GGA-PBEsol predicts that cubic WNb2Zr [Fm-3m, no. 225] has a density ρ of 10.81 g/cc, a ΔE vs. competing phases of 111 meV/atom and an electronic density of states at the Fermi level N(EF) of 1.42 per eV per atom.